Simulation summary

Compound & Symmetry & Theory & Shear modulus [GPa] & Young's modulus [GPa] & measured \\
\hline
Ba2TaO5 & Pnma & r2SCAN & 42 & 108 & - \\
ZrTiW$_4$ intermetallic & F$\bar{4}$3m & r2SCAN & 94 & 248 & - \\
Pm2HgSe & P4/mmm & r2SCAN & 23 & 61 & - \\
chromium carbide (Cr$_7$C$_3$) & Pnma & PBEsol & 123 & 328 & Cr7C3 (phase not stated): Young's modulus = 372 GPa \\
Tl$_2$GeF$_6$ & Fm$\bar{3}$m & r2SCAN & 7 & 18 & - \\
Cu$_2$In$_2$SeS$_3$ & C2 & r2SCAN & 26 & 70 & - \\
Ge3TcS8F48 & C2/m & r2SCAN+rVV10 & 6 & 15 & - \\
Tl$_2$Cu$_2$GeSe$_4$ & Fmm2 & r2SCAN+rVV10 & 18 & 47 & - \\